First-principles data

r²SCAN predicts that SrPdWO6 (P312) has a formation energy of -1.99 eV atom⁻¹.
r²SCAN gives Rh6SiB2 (Immm) a formation energy of -0.39 eV atom⁻¹.
r²SCAN gives Mo7Mn (R-3m) a formation energy of 0.05 eV atom⁻¹.
r²SCAN gives Mo2Pd6Ag (P-6m2) a formation energy of -0.01 eV atom⁻¹.
r²SCAN gives Y2RhCu3Ge4 (P-4m2) a formation energy of -0.58 eV atom⁻¹.
r²SCAN gives La2AuGe (Fm-3m) a formation energy of -0.84 eV atom⁻¹.
r²SCAN predicts that Ti2Ni2Pd (P4/mbm) has a formation energy of -0.50 eV atom⁻¹.
r2SCAN+U gives KSrFeCmO6 (F-43m) a formation energy of -2.26 eV atom⁻¹.